Simulation summary

Calculations on EtOH adsorbed on bare θ-TaN(0001), ending in Ta (coverage 1.12 per nm², intact) with r²SCAN+rVV10 (remark: the surface is metastable, as it has a lower form; at best metastable, as a reacted form is lower in r2SCAN+rVV10) yield a shortest bond from adsorbate O to surface Ta of 2.18 Å and a largest change in C-O bond length on adsorption of 0.033 Å.